Computed values

formula  symmetry  method  absolute RPA energy difference from the ZrBeSi-type form [meV per atom]
LaRhTe  F$\bar{4}$3m  derived from the RPA on a second structure type (on r²SCAN's orbitals)  6